Computed values

| formula | symmetry | system | method | remark | result | experiment |
|---|---|---|---|---|---|---|
| NaAsF4 | R-3m | - | r2SCAN | - | harmonic average of the effective mass of holes over crystal directions 3.415 m0 | - |
| lead zirconate titanate 50/50 | Pmm2 | under biaxial strain of +4.5% in the (001) plane | PBEsol | doubtful: the cells may differ in a second way, such as a distortion that only some of them made, so their differences needn't come from the stated change | harmonic average of the effective mass of holes over crystal directions 0.538 m0; strain energy 14.33 meV atom⁻¹ | - |
| stannic selenide | - | two-dimensional crystal | LDA (VWN) | - | harmonic average of the effective mass of holes over crystal directions 0.339 m0 | - |
| wurtzite zinc monoselenide | - | - | WC | - | harmonic average of the effective mass of holes over crystal directions 0.232 m0 | ZnSe (phase not stated): hole mass = 0.6 m_e (300 K, zincblende and wurtzite not distinguished) |
| Pb2HfSnO6 | I4mm | - | mBJ | - | harmonic average of the effective mass of holes over crystal directions 0.798 m0 | - |
| NbS2Cl2 | C2/m | ε_[100] = -0.8%, uniaxial | r2SCAN+D3(BJ) | doubtful | harmonic average of the effective mass of holes over crystal directions 2.242 m0 | - |
| InGaAl2N4 | P3m1 | - | PBE | - | harmonic average of the effective mass of holes over crystal directions 0.741 m0 | - |
| Pb3CdTe4 | R-3m | - | PBEsol | doubtful: the gap is so narrow that the bands may be inverted | harmonic average of the effective mass of holes over crystal directions 0.235 m0 | - |
| CsBiF4 | R-3m | 1.5 GPa | rev-vdW-DF2 | - | harmonic average of the effective mass of holes over crystal directions 1.919 m0 | - |
| Ruddlesden–Popper Li2SrNb2O7 | I4/mmm | under biaxial strain of +3% in the (001) plane | PBEsol | doubtful: the differences between the cells may be largely numerical noise or rounding | harmonic average of the effective mass of holes over crystal directions 1.775 m0 | - |
| Li6O2ClBr | P4/mmm | -2% biaxial strain in the (001) plane | LDA | - | harmonic average of the effective mass of holes over crystal directions 1.010 m0; strain energy 3.596 meV atom⁻¹; direction-averaged in-plane stress σ_ip (positive for tension) -2.677 GPa | - |
| La2ScAlO6 | Fm-3m | - | SCAN | doubtful | harmonic average of the effective mass of holes over crystal directions 1.007 m0 | - |